First-principles data

- amorphous oxide of Ga and Zn in the atomic ratio 5:1, Ga atom (neighbours O at 1.84, 1.86 and 1.89 Å; H at 1.58 Å; nearest metal Ga at 2.77 Å; 1.58 Å from the defect) at an O vacancy with one H 2.4 Å away (charge -1; as H on metal; the missing O was bonded to 2 Ga and 1 Zn; the metals nearest to the vacant site are Ga at 1.5 Å, Zn at 1.7 Å, Ga at 2.1 Å, Ga at 2.6 Å and Ga at 2.9 Å): LAK ΔSCF on r2SCAN geometries (remark: not checked against measurements; a learned potential made the glass; metals trap two of the electrons; without the cell's charged background, about 0.2 eV higher per unit of positive charge) Ga 2p chemical shift in binding energy, referenced to the average of all Ga sites in the defect-free film -0.60 eV